First-principles data

## non-crystalline SiO₂ with 4.1 surface OH groups per square nanometer, bis(N,N'-diisopropylacetamidinato)manganese adsorbed on a full inhibitor layer of (dimethylamino)trimethylsilane (bound by SiMe3(NMe2) + H* → SiC3H9* + C2H7N; 2.8 per nm²), less one molecule per cell,, 1.45 nm² cell, gas at 10 Pa
transition-state theory on HSE06-D3(BJ)//r²SCAN+rVV10 results
remark: not checked against measurements; crowded by its periodic images; one patch of a glass that a learned potential made; the slab has a lower form; with estimated vibrations
log10(θ) at adsorption-desorption equilibrium for the intact molecule, 250 °C, reactions ignored: -7.7

## bare Cu(111), reaction Ru(EtCp)2 → Ru(EtCp)* + EtCp* (Ru(EtCp)2 = bis(ethylcyclopentadienyl)ruthenium) at a full inhibitor layer of 1,2,4-triazole (bound by triazole → C2H2N3* + ½ H2; 5.4 per nm²), less one molecule per cell,, 1.48 nm² cell, gas at 10 Pa
transition-state theory on rev-vdW-DF2//r²SCAN+rVV10 results
remark: not checked against measurements; a lower path may exist; from a constrained structure, not a true saddle; the inhibitors move aside, over an unknown barrier; with estimated vibrations
common logarithm of the forward reaction rate coefficient (per second, from the adsorbed state) at 250 °C: -9.5

## non-crystalline HfO₂ with 6.7 surface OH groups per square nanometer, reaction O-[C3H7Cl2Si]* + HfCl4 → O-HfCl3* + [C3H7Cl2Si]Cl* at a full inhibitor layer of trichloro(propyl)silane (bound by Si(nPr)Cl3 + H* → SiC3H7Cl2* + HCl; 2.5 per nm²), less one molecule per cell,, 1.19 nm² cell
optB88-vdW//r²SCAN+rVV10 results
remark: not checked against measurements; an unconfirmed saddle; one patch of a glass that a learned potential made
transition-state energy referenced to the reactants at infinite separation: -0.49 eV
barrier height measured from the adsorbed state: 1.31 eV

## clean W(110), (diisopropylamino)silane adsorbed on a full inhibitor layer of aniline (bound by aniline → C6H6N* + ½ H2; 2.7 per nm²), less one molecule per cell,, 1.48 nm² cell
r²SCAN+rVV10 results
nearest-neighbour distance from the molecule's Si to surface W: 2.48 Å
Δz of the precursor's Si from the undisturbed layer's top heavy atom, positive above it: -0.5 Å
q_Bader of the adsorbed molecule: -0.83 e

## clean TiN(100), RuO4 adsorbed on a full inhibitor layer of acetic acid (bound by AcOH → C2H3O2* + ½ H2; 5.6 per nm²), less one molecule per cell,, 1.78 nm² cell, gas at 10 Pa
transition-state theory on optB88-vdW//r²SCAN+rVV10 results
remark: not checked against measurements; its electronic state is in doubt; with estimated vibrations
log10(θ) at adsorption-desorption equilibrium for the intact molecule, 250 °C, reactions ignored: 0.0

## clean Ru(0001), reaction RuO4 → RuO3* + O* at a full inhibitor layer of (dimethylamino)dimethyl(octyl)silane (bound by SiMe2(nOct)(NMe2) → SiC12H28N* + ½ H2; 1.9 per nm²), 1.57 nm² cell, gas at 10 Pa
transition-state theory on r²SCAN+rVV10 results
remark: not checked against measurements; an unconfirmed saddle; with estimated vibrations
log10 of the rate constant of the reverse reaction in s⁻¹ at 250 °C: 11.5
log10 γ (γ = reaction probability per collision) at 250 °C: 0.0